compound  symmetry  method  m_h* along b [m_0]  m_h* (∥ a) [m_0]
C14H10ClP  P21  r2SCAN+rVV10  16  24